DFT results

[r²SCAN shifted to the HSE06 gap] Nb₃O₇F (space group #8): photon energy at which the direct absorption coefficient reaches 1 μm⁻¹ = 4.82 eV, computed optical absorption onset relative to E_g = 0.93 eV, photon energy at which the direct absorption coefficient reaches 10 μm⁻¹ = 5.10 eV, direct absorption coefficient at 589 nm = 0.00 per μm, ideal PCE at 0.5 μm absorber thickness (direct transitions only) = 0.0 %
[r²SCAN shifted to the HSE06 gap] SrCaAg2F6 (space group P21/c): photon energy at which the direct absorption coefficient reaches 1 μm⁻¹ = 4.97 eV, computed optical absorption onset relative to E_g = 0.81 eV, photon energy at which the direct absorption coefficient reaches 10 μm⁻¹ = 7.01 eV, direct absorption coefficient at 589 nm = 0.00 per μm, ideal PCE at 0.5 μm absorber thickness (direct transitions only) = 0.0 %
[r²SCAN+rVV10 shifted to the HSE06 gap] TlSrO2Br (space group P21/m): photon energy at which the direct absorption coefficient reaches 1 μm⁻¹ = 3.70 eV, computed optical absorption onset relative to E_g = 0.52 eV, photon energy at which the direct absorption coefficient reaches 10 μm⁻¹ = 4.15 eV, direct absorption coefficient at 589 nm = 0.00 per μm, ideal PCE at 0.5 μm absorber thickness (direct transitions only) = 0.5 %
[r²SCAN shifted to the HSE06 gap] Ga(OH)3 (space group R-3): photon energy at which the direct absorption coefficient reaches 1 μm⁻¹ = 6.41 eV, computed optical absorption onset relative to E_g = 0.26 eV, photon energy at which the direct absorption coefficient reaches 10 μm⁻¹ = 6.89 eV, direct absorption coefficient at 589 nm = 0.00 per μm, ideal PCE at 0.5 μm absorber thickness (direct transitions only) = 0.0 %
[r²SCAN shifted to the HSE06 gap] PtGdSbO₆ (space group #149): photon energy at which the direct absorption coefficient reaches 1 μm⁻¹ = 4.35 eV, computed optical absorption onset relative to E_g = 0.28 eV, photon energy at which the direct absorption coefficient reaches 10 μm⁻¹ = 4.62 eV, direct absorption coefficient at 589 nm = 0.00 per μm, ideal PCE at 0.5 μm absorber thickness (direct transitions only) = 0.0 %
[r²SCAN+rVV10 shifted to the HSE06 gap] CaH₃SBr₃ (space group #8): photon energy at which the direct absorption coefficient reaches 1 μm⁻¹ = 5.77 eV, computed optical absorption onset relative to E_g = 0.17 eV, photon energy at which the direct absorption coefficient reaches 10 μm⁻¹ = 6.02 eV, direct absorption coefficient at 589 nm = 0.00 per μm, ideal PCE at 0.5 μm absorber thickness (direct transitions only) = 0.0 %
[r²SCAN shifted to the HSE06 gap] ErYO₄H₂ (space group #6) (remark: 4f levels left out): photon energy at which the direct absorption coefficient reaches 1 μm⁻¹ = 6.27 eV, computed optical absorption onset relative to E_g = 0.53 eV, photon energy at which the direct absorption coefficient reaches 10 μm⁻¹ = 6.64 eV, direct absorption coefficient at 589 nm = 0.00 per μm, ideal PCE at 0.5 μm absorber thickness (direct transitions only) = 0.0 %
[r²SCAN shifted to the HSE06 gap] Na₆SeO₆ (space group #148): photon energy at which the direct absorption coefficient reaches 1 μm⁻¹ = 3.66 eV, computed optical absorption onset relative to E_g = 0.60 eV, photon energy at which the direct absorption coefficient reaches 10 μm⁻¹ = 4.20 eV, direct absorption coefficient at 589 nm = 0.00 per μm, ideal PCE at 0.5 μm absorber thickness (direct transitions only) = 0.9 %
[r²SCAN shifted to the HSE06 gap] BaBr₂O₆ (space group #15): photon energy at which the direct absorption coefficient reaches 1 μm⁻¹ = 6.02 eV, computed optical absorption onset relative to E_g = 0.03 eV, photon energy at which the direct absorption coefficient reaches 10 μm⁻¹ = 6.09 eV, direct absorption coefficient at 589 nm = 0.00 per μm, ideal PCE at 0.5 μm absorber thickness (direct transitions only) = 0.0 %
[r²SCAN shifted to the HSE06 gap] ThTl₂F₆ (space group #189): photon energy at which the direct absorption coefficient reaches 1 μm⁻¹ = 4.82 eV, computed optical absorption onset relative to E_g = 0.05 eV, photon energy at which the direct absorption coefficient reaches 10 μm⁻¹ = 5.26 eV, direct absorption coefficient at 589 nm = 0.00 per μm, ideal PCE at 0.5 μm absorber thickness (direct transitions only) = 0.0 %
[r²SCAN+rVV10 shifted to the HSE06 gap] SrTeO₃·H₂O (space group #14): photon energy at which the direct absorption coefficient reaches 1 μm⁻¹ = 5.21 eV, computed optical absorption onset relative to E_g = 0.01 eV, photon energy at which the direct absorption coefficient reaches 10 μm⁻¹ = 5.55 eV, direct absorption coefficient at 589 nm = 0.00 per μm, ideal PCE at 0.5 μm absorber thickness (direct transitions only) = 0.0 %
[r²SCAN shifted to the HSE06 gap] Rb3TmNb2O8 (space group P-3m1) (remark: 4f levels left out): photon energy at which the direct absorption coefficient reaches 1 μm⁻¹ = 6.09 eV, computed optical absorption onset relative to E_g = 0.11 eV, photon energy at which the direct absorption coefficient reaches 10 μm⁻¹ = 6.52 eV, direct absorption coefficient at 589 nm = 0.00 per μm, ideal PCE at 0.5 μm absorber thickness (direct transitions only) = 0.0 %